compound; symmetry; case; theory; remark; result
2H-MoS₂; P6₃/mmc, #194; molybdenum-site indium; G0W0 from r2SCAN + r2SCAN+rVV10 relaxation energies; "a lower state may be missing; a doubtful quasiparticle; not converged with the cell's size; not checked against measurements"; (0/-1) charge transition level above the VBM 0.49 eV
amorphous InGaZnO₄ with a low mass density of 5.24 g cm⁻³; -; "O vacancy (charge +1; the missing O was bonded to 1 In, 1 Ga and 1 Zn; nearest metals Ga at 1.5 Å, Zn at 2.0 Å, In at 2.4 Å, Zn at 3.0 Å and In at 3.6 Å)"; DFT-r2SCAN; "not checked against measurements; a learned potential made the glass; this form is never the stable one in HSE06"; "rms width of the whole ESR spectrum from In, Ga and H hyperfine coupling 62.0 mT; second-moment width √M2 of the full In, Ga and H ESR hyperfine envelope omitting the nucleus with the largest share of M2 14.6 mT; fractional spin participation ratio in a supercell of approximately 170 atoms 0.043"
reaction MoHCp(CO)3(g) + 5 NH3(g) → Mo(s) + 5 HCN(g) + 3 CO(g) + 8 H2(g); -; -; RPBE//rev-vdW-DF2; this method missed its lab check, putting depositions too far uphill; "ΔE_elec of reaction 11.97 eV; reaction free energy ΔG(T = 200 °C, pi = 1 bar for each gas) 3.53 eV; reaction free energy ΔG(T = 300 °C, pi = 1 bar for each gas) 2.18 eV; reaction free energy ΔG(T = 400 °C, pi = 1 bar for each gas) 0.80 eV"
gaseous PtBr3; -; name: platinum tribromide; ωB97X-D3(BJ); -; "center-to-ligand d_min(Pt–Br) 2.320 Å; maximum Pt–Br distance (central atom to ligand) 2.340 Å; smallest angle between two Pt–Br bonds at the same Pt atom 94 degrees; largest ∠Br–Pt–Br 171 degrees"
amorphous InGaZnO_x (In/Ga/Zn molar ratio 5/1/3); -; "Zn atom (neighbours O at 2.02, 2.03, 2.10, 2.16 and 2.42 Å; H at 1.74 Å; nearest metal Zn at 2.98 Å; 1.74 Å from the defect) at interstitial H (charge 0; as H on metal; nearest metals Zn at 1.7 Å, In at 2.7 Å, In at 2.9 Å, Zn at 2.9 Å and In at 3.5 Å)"; DFT-r2SCAN; "a learned potential made the glass; the structure isn't a minimum in HSE06; the isotropic part lacks core polarization; this form is never the stable one in HSE06"; "A_iso(⁶⁷Zn) -10.4 MHz; ⁶⁷Zn HFC tensor principal value of least magnitude 9.1 MHz; intermediate-magnitude principal value of the ⁶⁷Zn hyperfine tensor -13.2 MHz; principal ⁶⁷Zn HFCC (largest in magnitude) -27.2 MHz"
Ru(acac)3 adsorbed on Al-terminated RuAl(100); -; acac: acetylacetonate; detailed balance with unit sticking on rev-vdW-DF2; this method missed its lab check on binding energies; "desorption rate constant at 200 °C, log10(k/s⁻¹) -15.2; desorption rate constant at 300 °C, log10(k/s⁻¹) -8.7; desorption rate constant at 400 °C, log10(k/s⁻¹) -4.2"
Cu; Fm-3m; Ag on Cu's site at the top of the slip by 1/6[11-2] on (111); PBEsol on r2SCAN geometries; not checked against measurements; E_seg at the site nearest the fault plane, negative for binding -0.068 eV
GaAs; F-43m; Ti on Ga's site at the intrinsic stacking fault on (111), charge +1, relative to its site in the bulk on the polar fault's lower-energy side; HSE06 on r2SCAN geometries (VASP); "not checked against measurements; uncertain by about 0.005 eV from the potential step across the fault"; "segregation energy in a hexagonally stacked layer 0.4 Å from the fault centre towards the cation face -0.094 eV; site energy E_site in hexagonal (ABA) stacking at a distance of 2.9 Å from the central plane of the fault in the anion-face direction -0.069 eV"